α-cristobalite SiO2(101) at a hydroxyl coverage of 4.9 nm⁻² (one OH per silanol Si), reaction O-H* + GeCl4 + pyridine → O-GeCl3* + pyridine·HCl (first ligand exchange), 1.63 nm² surface cell; HSE06-D3(BJ)//r2SCAN+rVV10 with a ωB97M-V cluster correction (remark: r2SCAN+rVV10 missed its lab check on barriers); E_act (adsorbed reactants → TS) 0.49 eV; barrier height measured from the separated reactants -0.88 eV; reverse activation energy from an intermediate 0.93 eV; overall energy barrier including desorption (largest rise from any state to a subsequent one) 1.48 eV
Si(111) with one H bonded to every outermost Si atom, etch step (*Si)2SiI2 + I(g) → (*Si)SiI3 + *Si• (I• breaking the Si-Si back bond; once the site has reacted with 1 HI), surface unit cell of 1.15 nm²; r2SCAN+rVV10 (remark: this method missed its lab check on barriers; a barrierless path may exist; a lower path may exist; its electronic state is in doubt; semilocal DFT tends to lower or remove radicals' barriers; the path was followed in a higher electronic state); E(TS) − E(adsorbed state) 0.73 eV; transition-state energy relative to the final state, ETS − EFS 0.50 eV
otherwise H-covered 4H-SiC(11-20), reaction SiH2Cl* + H* → SiH2* + HCl(g) (elimination from an adsorbed fragment; the group's Cl leaves with the other site's H) at two bonded surface atoms (Si-SiH2Cl and C-H), 1.07 nm² cell; r2SCAN+rVV10 (remark: not checked against measurements; the reference surface relaxed to a lower form); energy barrier 3.65 eV; back-reaction barrier from the surface-bound products 0.78 eV
otherwise clean InAs(001)-β2(2×4), reaction Cl* + H* → HCl(g) (recombinative desorption) at a threefold atom at the trench's edge and the dimer atom that it bears (In-Cl and As-H), 2.96 nm² cell; HSE06-D3(BJ)//r2SCAN+rVV10 (remark: r2SCAN+rVV10 missed its lab check on barriers); reaction barrier 1.17 eV; reverse barrier height with respect to the products in their adsorbed state 0.18 eV; overall energy barrier including desorption (largest rise from any state to a later one) 1.34 eV
Ge(110), with one H on each top Ge atom, etch step (*Ge)(*GeH)2Ge(OH) + H2O(g) → (*GeH)2Ge(OH)2 + *GeH (H2O breaking the Ge-Ge back bond), 1.36 nm² cell; rev-vdW-DF2//r2SCAN+rVV10 (remark: r2SCAN+rVV10 missed its lab check on barriers; a higher saddle may lie on the way; the saddle covers only part of the step); E_act (adsorbed reactants → TS) 1.35 eV; energy of the transition state with respect to the infinitely separated reactants 1.00 eV; back-reaction barrier 0.69 eV
clean GaAs(110), reaction As(CH3)3(g) → As(CH3)2* + CH3* (dissociative adsorption; As(CH3)2 goes to the As atom and CH3 to the Ga atom) at two bonded surface atoms (bare Ga and bare As), 1.35 nm² cell; r2SCAN+rVV10 (remark: this method missed its lab check on barriers; a higher saddle may lie on the way; a lower path may exist); barrier height referenced to the adsorbed state 2.57 eV; ETS − E(separated reactants) 1.38 eV; reverse barrier height Eb,rev 2.42 eV
amorphous HfO2 at zero adsorbate coverage, etch step *HfBr3 + HBr(g) → *HfBr3-Br + H (on 1 O), where Br is shared with Hf and Hf (HBr splitting its H-Br bond; once the site has reacted with 3 HBr), surface unit cell of 1.19 nm²; HSE06-D3(BJ)//r2SCAN+rVV10 (remark: not checked against measurements; a higher saddle may lie on the way; a lower path may exist; a surface atom is also pulled from its site; one patch of a glass that a learned potential made; the saddle covers only a later part of the step; the saddle may be that of another motion); ETS − EIS 0.01 eV; ETS − E_separated reactants -0.72 eV; effective barrier, defined as the largest rise from any state to a later state 0.01 eV
WO3 glass, reaction W-O + HF → W-F + H-O of one molecule with one W-O bond, at the bond with the most stable TS found; r2SCAN+rVV10 (remark: barely checked against measurements; a learned potential made the glass; its cells are open ones, with large voids; probably about 0.2 eV too low, to judge by coupled cluster on molecules; the search is unsure in glasses with a metal; the molecule may have easier ways to react; the attacked bond doesn't fully break; a higher saddle may lie on the way); E_act with respect to the molecule's most favorable state next to the bond 0.06 eV
H-covered Si0.5Ge0.5(100) surface (2×1, 1 H on each dimer atom), etch step (*Ge)(*Si)(*SiH)GeH + HCl(g) → (*Ge)(*Si)GeHCl + *SiH2 (HCl breaking the Ge-Si dimer bond), Ge bound before reaction to one H (1.54 Å), two Si (2.40 and 2.46 Å) and another Ge (2.44 Å), of which the 2.46 Å bond breaks, 1.22 nm² in-plane cell; RPBE//r2SCAN+rVV10 (remark: r2SCAN+rVV10 missed its lab check on barriers; a lower path may exist; one random arrangement of the alloy); E_act (adsorbed reactants → TS) 1.53 eV; energy of the transition state with respect to the infinitely separated reactants 1.66 eV; back-reaction barrier 1.90 eV; overall Ea (max. rise from any state to a later state) 1.66 eV
Zn2SiO4 glass, reaction Si-O + NH3 → Si-NH2 + H-O of one molecule with one Si-O bond, at the bond with the most stable TS found; rev-vdW-DF2 on r2SCAN+rVV10 geometries (remark: barely checked against measurements; a learned potential made the glass; probably about 0.2 eV too low, to judge by coupled cluster on molecules; the search is unsure in glasses with a metal; includes the molecule's move from another atom, where it may react more easily); E_act with respect to the molecule's most favorable state next to the bond 1.06 eV
hydroxylated α-Al2O3(0001), with 15.3 bridging OH per nm², reaction O-H* + B(NMe2)3 → O-B(NMe2)2* + HNMe2 (first ligand exchange), 1.37 nm² cell; HSE06-D3(BJ)//r2SCAN+rVV10 (remark: r2SCAN+rVV10 missed its lab check on barriers); E_act (adsorbed reactants → TS) 2.01 eV; barrier height measured from the separated reactants 1.15 eV; back-reaction barrier from the surface-bound products 1.40 eV; overall energy barrier including desorption (largest rise from any state to a subsequent one) 2.01 eV
Ru(0001) with 1.0 I/nm² on the terrace, etch step *Ru + *I → RuI(g) (the Ru is an adatom, and takes I from the terrace), surface unit cell of 1.01 nm²; RPBE//r2SCAN+rVV10 (remark: not checked against measurements; its electronic state is in doubt; the products lie above the transition state; the saddle covers only part of the step); activation energy Ea 0.15 eV
amorphous InGaZnO4 with a surface OH density of 6.9 nm⁻², reaction O-SiH(NMe2)2* + H2O → O-SiH(NMe2)(OH)* + HNMe2 (co-reactant's ligand exchange; following O-H* + SiH(NMe2)3 → O-SiH(NMe2)2* + HNMe2; the grafted Si is bonded to one O of the surface), 1.16 nm² surface cell; r2SCAN+rVV10 (remark: this method missed its lab check on barriers; a higher saddle may lie on the way; one patch of a glass that a learned potential made); E_act (adsorbed reactants → TS) 0.82 eV; barrier height measured from the separated reactants 0.02 eV; back-reaction barrier from the surface-bound products 1.52 eV; overall energy barrier including desorption (largest rise from any state to a subsequent one) 1.12 eV
bare (110) surface of GaP, etch step *PH2 + *PH → *P + PH3(g) (PH3 forming from PH2 and a neighbouring PH; once the site has reacted with 3 HCl), 1.25 nm² supercell; rev-vdW-DF2//r2SCAN+rVV10 (remark: not checked against measurements; the initial surface may have a lower form); activation barrier 1.69 eV
otherwise H-covered InN(0001), reaction GaCl3(g) + NH2* → NH(GaCl2)* + HCl(g) (exchange with a surface group; the two bonds swap partners) at a surface In atom, H on three top atoms in four, a neighbouring In bears H, 1.30 nm² cell; rev-vdW-DF2//r2SCAN+rVV10 (remark: not checked against measurements; other bonds change too; the saddle may be that of another motion; the surface rearranged as it relaxed); activation energy from an intermediate 2.49 eV; ETS − E(separated reactants) -0.25 eV; reverse reaction barrier measured from an intermediate 1.22 eV; overall energy barrier including desorption (largest rise from any state to a later one) 2.65 eV
Hf2Si2O5N2 glass, reaction Si-O + H2 → Si-H + H-O of one molecule with one Si-O bond, one 1.61 Å Si–O bond chosen for a low transition state, attacked Si bonded to 3 O and 1 N, leaving O bonded to 1 Si and 1 Hf at 97° to the bond; rev-vdW-DF2 on r2SCAN+rVV10 geometries (remark: barely checked against measurements; a learned potential made the glass; other bonds change too; probably about 0.2 eV too low, to judge by coupled cluster on molecules; the search is unsure in glasses with a metal; includes the molecule's move from another atom, where it may react more easily; the attacked bond doesn't fully break; a higher saddle may lie on the way); E_act with respect to the molecule's most favorable state next to the bond 0.65 eV